Calculated properties

According to RPBE, Al3Sc [Pm-3m] (L12 structure, in compression along [111], other stresses relaxed) has a compressive Cauchy stress at a compressive strain of 0.8% of 1.37 GPa, a compressive Cauchy stress at a compressive strain of 2% of 3.51 GPa, a compressive Cauchy stress at a compressive strain of 4% of 7.27 GPa, a compressive Cauchy stress at a compressive strain of 6% of 11.3 GPa, a compressive Cauchy stress at a compressive strain of 8% of 15.9 GPa and a compressive Cauchy stress at a compressive strain of 10% of 21.0 GPa.